Q: What does rev-vdW-DF2 give for Si3H8 adsorbed on Co/Si-terminated CoSi(100) precovered with 1.3 iPr-amd per nm² (1.56 nm² cell, iPr-amd: N,N'-diisopropylacetamidinate) (remark: an adsorbate has partly split; an adsorbed state may be short-lived; it may split as it lands)?
A: The closest Si(ads)–Co(surf) contact is 2.27 Å, the closest H(ads)–Co(surf) contact is 1.51 Å, the nearest-neighbour distance from adsorbate Si to surface Si is 2.41 Å, the maximum Si–H bond distance in the adsorbate is 1.87 Å and the max. Si-Si bond length (adsorbate) is 2.71 Å.